{"compound": "HfO2", "space_group": "Pca21", "system": "Y on Hf's site next to interstitial H, charge -2, C1 symmetry", "method": "HSE06 at r2SCAN's lattice", "mean distance from H to 2 Hf neighbours (for the defect's H, 96-site cell, one k-point) [Å]": 2.024}
{"compound": "α-Al2O3", "space_group": "R-3c", "system": "Mg on Al's site next to Y on Al's site, charge 0, spin 1/2, about C1 symmetry, nucleus: Al with 6 O at 1.85 to 1.98 Å, 1.87 Å from the atom with the most spin", "method": "DD-PBE0 on HSE06 geometries", "remark": "the isotropic part lacks core polarization", "isotropic ²⁷Al hyperfine coupling a [MHz]": -16.8, "axial ²⁷Al hyperfine coupling b (A∥ = a + 2b) [MHz]": 0.87}
{"compound": "amorphous In-Ga oxide (In:Ga = 1:2)", "system": "In atom (neighbours O at 2.07, 2.12, 2.14, 2.19 and 2.26 Å; nearest metal Ga at 2.95 Å; 2.86 Å from the defect) at interstitial H (charge +1; as a hydroxyl; nearest metals Ga at 2.5 Å, In at 2.9 Å, In at 2.9 Å, Ga at 3.0 Å and Ga at 3.2 Å)", "method": "r2SCAN ΔSCF", "remark": "not checked against measurements; a learned potential made the glass; the structure isn't a minimum in HSE06; without the cell's charged background, about 0.2 eV higher per unit of positive charge", "core-level In 3d binding-energy shift (relative to its element's mean in the defect-free film) [eV]": 0.16}
{"compound": "Ti(N(CH3)2)3Cp adsorbed on N/Ti-terminated TiN(100)", "method": "rev-vdW-DF2", "zero-point energy change on adsorption [eV]": 0.07, "net Bader charge on the adsorbate [e]": -0.68, "work function change on adsorption (one adsorbate per 1.34 nm²) [eV]": -0.30}
{"compound": "polar orthorhombic (Pca21) ZrO2", "system": "(011) film at +1% biaxial strain, uniform polarization reversal with oxygen crossing the cation planes, through Pbcm", "method": "GGA-PBEsol", "remark": "not checked against measurements", "switching barrier [meV per formula unit]": 137.2, "spontaneous polarization (half the charge switched along c) [μC/cm²]": 67.6}
{"compound": "amorphous SiO2 of ordinary density, built by bond switching", "system": "one HF molecule, at one cell's bottleneck, in a ring of 7 Si and 7 O atoms, centred 2.41 Å from the nearest atom of the undisturbed glass, closest contact H to O 1.66 Å, at the transition state", "method": "r2SCAN+rVV10", "remark": "the glass is a bond-switching model", "harmonic wavenumber of the guest with the glass held still (highest mode) [cm-1]": 3590, "harmonic wavenumber of the guest with the glass held still (2nd highest mode) [cm-1]": 760, "harmonic wavenumber of the guest with the glass held still (3rd highest mode) [cm-1]": 620, "harmonic wavenumber of the guest with the glass held still (4th highest mode) [cm-1]": 210, "harmonic wavenumber of the guest with the glass held still (5th highest mode) [cm-1]": 170}
{"compound": "gas-phase dissociative electron attachment e⁻ + Ti(SiMe3)(OMe)3 → Ti(OMe)3 + SiMe3⁻", "method": "ωB97M-V//ωB97X-D3(BJ)", "remark": "not checked against measurements", "thermochemical threshold energy at 0 K [eV]": 1.06}
{"compound": "a-InGaZnO4 with OH coverage of 6.9 nm⁻²", "system": "surface Ga atom (bonded to 4 O, and to N of the adsorbate; 1.0 Å below the adsorbate-free surface's top heavy atom; one of 2 alike) beside intact adsorbed In(NMe2)3, coverage 0.86 per nm²", "method": "HSE06 ΔSCF on r2SCAN+rVV10 geometries", "remark": "its lab check passed, but had no case like this; one small patch, and a learned potential made the glass; the surface is metastable, as it has a lower form", "core-level Ga 2p3/2 binding-energy shift (relative to the substrate's own line) [eV]": 0.27}
{"compound": "gaseous Zr(SiMe3)(OMe)3", "system": "name: trimethoxo(trimethylsilyl)zirconium", "method": "binary-encounter-Bethe (BEB) theory on Hartree-Fock orbitals with an ωB97M-V threshold", "remark": "not checked against measurements", "peak total electron-impact ionization cross section [Å²]": 29.5, "electron energy at the peak of the ionization cross section [eV]": 76}
{"compound": "decomposition of CH3NCHC(CH2)OH* into CH3NCHC(CH2)O* and H* over Ni/Si-terminated NiSi(010) (lattice constants ordered b < a < c)", "method": "harmonic transition-state theory on rev-vdW-DF2", "remark": "this method missed its lab check on barriers", "log10 of the forward rate constant in s⁻¹ (200 °C)": 11.5, "log10 of the forward rate constant in s⁻¹ (300 °C)": 11.8, "log10 of the forward rate constant in s⁻¹ (400 °C)": 12.1, "log10 of the backward rate constant in s⁻¹ (300 °C, per site at unit coverages)": 3.2, "log10 of the reaction probability per collision from the gas (300 °C)": 0.0}
{"compound": "gas-phase protolysis PtH(MeCp)(CH3)2 + H2 → PtH2(MeCp)(CH3) + CH4", "method": "transition-state theory with Eckart tunneling on r2SCAN-D4//ωB97X-D3(BJ)", "remark": "the same calculation in ωB97M-V missed its lab check on rates; part of the path wasn't followed, so the barrier may be higher", "log10 of the rate constant in cm³ molecule⁻¹ s⁻¹ (100 °C, high-pressure limit)": -34.6, "log10 of the rate constant in cm³ molecule⁻¹ s⁻¹ (200 °C, high-pressure limit)": -29.8, "log10 of the rate constant in cm³ molecule⁻¹ s⁻¹ (300 °C, high-pressure limit)": -26.7, "log10 of the rate constant in cm³ molecule⁻¹ s⁻¹ (400 °C, high-pressure limit)": -24.5}
{"compound": "gas-phase dissociative ionization e⁻ + Ru(allyl)I(CO) → Ru(allyl)I⁺ + CO + 2 e⁻", "method": "CCSD(T)//ωB97X-D3(BJ)", "remark": "not checked against measurements; some of this molecule's thresholds have a large triples correction; a ground state's spin is unsure", "thermochemical threshold energy at 0 K [eV]": 9.87}